DFT results

The (010) surface of BeZnS2 [Pmn21] (14.5 Å film) was studied in HLE17, where its IP equals 7.50 eV.

Within PBEsol, the (010) face of LiMgCl2Br [P21/m] (5.6 Å thick layer) is found to have an IP of 7.08 eV.